Ru3IrSc2As4 (space group No. 21) by PBEsol (remark: doubtful: the cell and its end members may not have kept one structure) → mixing enthalpy with respect to I4/mmm ScRu2As2 and I4/mmm ScIr2As2 -12.69 meV per atom